Calculated properties

r2SCAN run on BaAu3Si (C2/m, No. 12), neutral missing Au atom (8-fold site), 30-atom simulation cell finished: density of states within about 0.4 eV of the Fermi level = 0.350 states/eV per atom
HSE06 run on Ba3ZrCr2O9 (P-3m1, No. 164) finished: density of states within about 0.4 eV of the Fermi level = 0.013 states/eV per atom, largest spin moment on one atom = 1.826 μB
r2SCAN run on InGa3Al4As8 (C2, No. 5), neutral missing Ga atom (site 2 of 2), 32-atom simulation cell finished: mean outward shift of the defect site's first shell of neighbours = -0.083 Å, largest shift of a host atom = 0.286 Å
PBEsol run on WCo2Ni (P4/mmm, No. 123) finished: density of states within about 0.4 eV of the Fermi level = 0.838 states/eV per atom